DFT results

When MgZnO2 in P3m1 (+3.6% biaxial strain in the (0001) plane, other dimensions held) is calculated with PBE, the static permittivity is 9. When Zn2STe in P3m1 (-1.5% biaxial strain in the (11-20) plane) is calculated with Stillinger-Weber (force field), the energy relative to the unstrained cell is 5.026 meV/atom and the mean in-plane stress, positive in tension is -2.203 GPa. When TiVC2 in R-3m is calculated with PBE, the volume is 10 Å³ per atom. We ran r²SCAN0 on In4AlBP6 in P3m1, No. 156 and found that its calculated band gap is 0.9 eV.